First-principles data

r2SCAN+rVV10 predicts that RaAuBi (space group P6_3/mmc) has a formation energy of -0.83 eV per atom. RPBE gives Mn5Fe13Ga7Ge3(001) surface (space group Pmm2) an adsorption energy of N by RPBE of 0.19 eV, an adsorption energy of O by RPBE of 0.11 eV and an adsorption energy of N less that of O by RPBE of 0.08 eV. VASP (LDA) gives 20 nm P-doped Si layer (1×10²¹ cm⁻³) on a substrate doped with B (1×10¹⁸ cm⁻³) after annealing at 1190 °C for 0.0015 s a drive-in of 4.15 nm, a sheet resistance of 231 Ω/sq, a slope at the junction of 0.564 nm/decade and an active dopant at the surface of 38.0 10¹⁹ cm⁻³. r2SCAN+rVV10 gives TiSi2O6 (space group C2/c) a formation energy of -3.14 eV per atom.